Calculated properties

According to r2SCAN+rVV10, the band of the antisymmetric C-H stretch of CH3 bonded to C (mixed with the C-H stretch of CH2 bonded to C and N; 13 modes per cell) at the reacting site after the step O-H* + Hf(NEt2)4 → O-Hf(NEt2)3* + HNEt2 on α-cristobalite SiO2(101) with 4.9 single silanols per nm² (1.6 nm² cell) (remark: such values missed their lab check in r2SCAN+rVV10; the product may have lower forms) has a lowest harmonic frequency in the band of 3078 cm⁻¹ and a highest harmonic frequency in the band of 3115 cm⁻¹.